DFT results

crystal & space group & method & result \\
\hline
LiTi2N3 & Immm & r2SCAN & valence-band separation E$_{v1}$ − E$_{v2}$ 0.02 eV \\
La2CuRhO6 & R-3 & r2SCAN & in-plane (ab) hole effective mass 1.5 m_e; hole effective mass along the c axis 2.0 m_e \\
Dy5Sb3 & P63/mcm & r2SCAN+rVV10 & elastic constant C$_{11}$ 143 GPa; elastic constant C$_{12}$ 62.4 GPa; elastic constant C$_{13}$ 35.3 GPa; elastic constant C$_{33}$ 132 GPa; elastic constant C$_{44}$ 40.8 GPa \\
orthorhombic dichromium pentoxide (Cr$_{2}$O$_{5}$) & Pmmn, #59 & r2SCAN+U+rVV10 shifted to the HSE06 gap & direct absorption onset at α = 1 μm⁻¹ 3.13 eV; calculated absorption edge offset above E$_{g}$ 0.14 eV; direct absorption onset at α = 10 μm⁻¹ 3.21 eV; direct absorption coefficient at 589 nm 0.00 per μm; photovoltaic efficiency limit of a 0.5 μm film from direct optical transitions 3.1 % \\